Computed values

a-InGaZnO4 at a low density of 4.75 g/cm³, O atom (neighbours Ga at 1.91 Å (which has 4 O), Zn at 1.95 Å (4 O), In at 2.15 Å (5 O), In at 2.49 Å (5 O); H at 2.24 Å; 2.24 Å from the defect) at interstitial H (charge 0; as H on metal; nearest metals In at 2.3 Å, In at 2.5 Å, In at 2.6 Å, Ga at 2.7 Å and In at 2.8 Å) by LAK on r2SCAN geometries (remark: a learned potential made the glass; the structure isn't a minimum in HSE06; this form is never the stable one in HSE06) → s contribution to the local spin moment in the PAW sphere 0.003 electrons, p-electron spin moment of the atom within its PAW sphere 0.078 electrons